Compound; Case; Method; Remark; Result
beta-Si3N4 (0001) with 6.0 OH and 6.0 NH groups per nm²; reaction Mo(cht)(CO)3 → Mo(cht)(CO)2* + CO (Mo(cht)(CO)3 = tricarbonyl(cycloheptatriene)molybdenum), 1.50 nm² supercell, gas pressure 10 Pa; transition-state theory on HSE06-D3(BJ)//r2SCAN+rVV10; "r2SCAN+rVV10 missed its lab check on sticking probabilities; a higher saddle may lie on the way; the slab has a lower form"; "activation energy of the reaction from the adsorbed state, from the local Arrhenius slope at 250 °C 1.50 eV; log10(k/s⁻¹) from the adsorbed state at 250 °C -1.9; log10 of the back-reaction rate constant in s⁻¹ at 250 °C 7.0; log10 of the reactive sticking coefficient at 250 °C -13.2"
clean (100)-oriented TiN surface; "reaction Mo(NtBu)2(NMe2)2 → Mo(NtBu)2(NMe2)* + NMe2* (Mo(NtBu)2(NMe2)2 = bis(tert-butylimido)bis(dimethylamido)molybdenum) at a full inhibitor layer of butanal (bound by butanal → C4H7O* + ½ H2; 5.6 per nm²), 1.78 nm² supercell, gas pressure 10 Pa"; transition-state theory on optB88-vdW//r2SCAN+rVV10; "not checked against measurements; from a constrained structure, not a true saddle; its electronic state is in doubt; the inhibitors move aside, over an unknown barrier; with estimated vibrations"; "activation energy of the reaction from the adsorbed state, from the local Arrhenius slope at 250 °C 4.57 eV; log10(k/s⁻¹) from the adsorbed state at 250 °C -35.4"
clean C54-TiSi2(001) surface; reaction Mo(MeCp)(CO)2(NO) → O* + C8H7MoNO2* (Mo(MeCp)(CO)2(NO) = dicarbonyl(methylcyclopentadienyl)(nitrosyl)molybdenum), 1.57 nm² supercell, gas pressure 10 Pa; transition-state theory on rev-vdW-DF2//r2SCAN+rVV10; "this method missed its lab check on sticking probabilities; other bonds change too; the adsorbed molecule has a nearly broken bond; the slab has a lower form"; "activation energy of the reaction from the adsorbed state, from the local Arrhenius slope at 250 °C 0.11 eV; log10(k/s⁻¹) from the adsorbed state at 250 °C 11.8"
methylated amorphous SiO2 (a model of SiOCH), with 2.8 Si-CH3 and 1.4 OH per nm²; reaction OH* + AcOH → OAc* + H2O (AcOH = acetic acid), 1.45 nm² cell, gas at 10 Pa; transition-state theory on ωB97M-V//r2SCAN+rVV10; "r2SCAN+rVV10 missed its lab check on sticking probabilities; a lower, reacted state exists; one patch of a glass that a learned potential made; the slab may have a lower form"; "activation energy of the reaction from the adsorbed state, from the local Arrhenius slope at 250 °C 0.85 eV; log10(k/s⁻¹) from the adsorbed state at 250 °C 3.4; log10 of the back-reaction rate constant in s⁻¹ at 250 °C 7.4; log10 of the reactive sticking coefficient at 250 °C -6.5"
Ru (0001), bare; "reaction C4H10N* + H2O → BuNH2 + OH* at a full inhibitor layer of butylamine (bound by BuNH2 → C4H10N* + ½ H2; 2.5 per nm²), 1.57 nm² supercell, gas pressure 10 Pa"; transition-state theory on optB88-vdW//r2SCAN+rVV10; "r2SCAN+rVV10 missed its lab check on layers' densities and losses; a higher saddle may lie on the way"; "activation energy of the reaction from the adsorbed state, from the local Arrhenius slope at 250 °C 0.83 eV; log10(k/s⁻¹) from the adsorbed state at 250 °C 3.3; log10 of the back-reaction rate constant in s⁻¹ at 250 °C 1.1; log10 of the reactive sticking coefficient at 250 °C -6.3"
a-Al2O3 slab with 7.2 surface OH per nm²; "reaction O-H* + WCl5 → O-WCl4* + HCl at a full inhibitor layer of bis(dimethylamino)dimethylsilane (bound by SiMe2(NMe2)2 + H* → SiC4H12N* + C2H7N; 1.8 per nm²), less one molecule per cell,, 1.11 nm² supercell, gas pressure 10 Pa"; transition-state theory on rev-vdW-DF2//r2SCAN+rVV10; "not checked against measurements; one patch of a glass that a learned potential made; the slab has a lower form; with estimated vibrations"; "activation energy of the reaction from the adsorbed state, from the local Arrhenius slope at 400 °C 0.57 eV; log10(k/s⁻¹) from the adsorbed state at 400 °C 9.6; log10 of the back-reaction rate constant in s⁻¹ at 400 °C 8.2; log10 of the reactive sticking coefficient at 400 °C 0.0"
Cu (111), bare; "reaction [CH2O3S]H* + RuO4 → [CH2O3S]ORuO2(OH)* at a full inhibitor layer of methanesulfonic acid (bound by MeSO3H → CH3SO3* + ½ H2; 5.4 per nm²), 1.48 nm² supercell, gas pressure 10 Pa"; transition-state theory on optB88-vdW//r2SCAN+rVV10; "not checked against measurements; an unconfirmed saddle; the adsorbed precursor is ionized, so this holds only at about one per cell; the reference layer relaxed to a lower form; with estimated vibrations"; "activation energy of the reaction from the adsorbed state, from the local Arrhenius slope at 250 °C 1.47 eV; log10(k/s⁻¹) from the adsorbed state at 250 °C -2.6"
amorphous HfO2 surface with 6.7 OH groups per nm² following the reaction MoCl5 → MoCl4* + Cl*; reaction MoCl4* + H2 → MoHCl3* + HCl, 1.19 nm² supercell, gas pressure 10 Pa; transition-state theory on r2SCAN+rVV10; "not checked against measurements; one patch of a glass that a learned potential made"; "activation energy of the reaction from the adsorbed state, from the local Arrhenius slope at 250 °C 1.08 eV; log10 of the frequency factor for reaction of the adsorbed molecule in s⁻¹ at 250 °C 10.6; log10(k/s⁻¹) from the adsorbed state at 250 °C 0.2; log10 of the back-reaction rate constant in s⁻¹ at 250 °C 11.0; Arrhenius activation energy for desorption of the gaseous product at 250 °C 0.44 eV; base-10 logarithm of the Arrhenius A factor for release of the gaseous product from the surface, in s⁻¹, at 250 °C 15.1"
W (110), bare; "reaction [C2H3O2]* + Mo(CO)6 → [C2H3O2]Mo(CO)5* + CO at a full inhibitor layer of acetic acid (bound by AcOH → C2H3O2* + ½ H2; 7.4 per nm²), less one molecule per cell,, 1.48 nm² supercell, gas pressure 10 Pa"; transition-state theory on rev-vdW-DF2//r2SCAN+rVV10; "not checked against measurements; a lower path may exist; with estimated vibrations"; "activation energy of the reaction from the adsorbed state, from the local Arrhenius slope at 250 °C 2.01 eV; log10(k/s⁻¹) from the adsorbed state at 250 °C -9.3; log10 of the back-reaction rate constant in s⁻¹ at 250 °C 3.9; log10 of the reactive sticking coefficient at 250 °C -23.9"